According to r2SCAN+U, Sr6InCr(BO3)6 (R-3, rhombohedral) has an opposite-spin valence band edge below the VBM of 0.51 eV and a width of the fully spin-polarized energy window above the CBM of 0.48 eV.

According to r2SCAN+rVV10, MgCr2Te4 (Fd-3m) has an opposite-spin valence band edge below the VBM of 0.16 eV and a width of the fully spin-polarized energy window above the CBM of 0.57 eV.